Simulation summary

Ta₂NbWO₆ (R3)
functional: LDA
remark: doubtful: it includes the strain energy of another functional's geometry
Nb₃WO₆–Ta₃WO₆ mixing energy (R3 endmembers as reference): -6.131 meV/atom